Formula  Space group  Case  Functional  Average lattice thermal conductivity at 300 K for a grain size of 20 nm (BTE, r2SCAN, atomic mass of one element modified) [W/mK]
gallium aluminum phosphide (GaAl$_4$P$_5$)  Cmc2$_1$  temperature: 300, grain: 20, mass of: Ga, mass: 27.0  Boltzmann equation in r2SCAN+rVV10, with Ga's mass set to 27  11.64
AlAsO$_4$  I4$_1$md  temperature: 300, grain: 20, mass of: As, mass: 27.0  Boltzmann equation in r2SCAN, with As's mass set to 27  12.80
lutetium tin oxide (Lu$_2$Sn$_2$O$_7$)  Fd$\bar{3}$m  temperature: 300, grain: 20, mass of: Lu, mass: 138.9  Boltzmann equation in r2SCAN, with Lu's mass set to 138.9  1.47
zinc blende BP  -  temperature: 300, grain: 20, mass of: P, mass: 14.0  Boltzmann equation in r2SCAN, with P's mass set to 14  45.36
yttrium magnesium hafnium oxide (Y$_2$MgHf$_6$O$_{16}$)  R$\bar{3}$  temperature: 300, grain: 20, mass of: Y, mass: 178.5  Boltzmann equation in r2SCAN, with Y's mass set to 178.5  1.75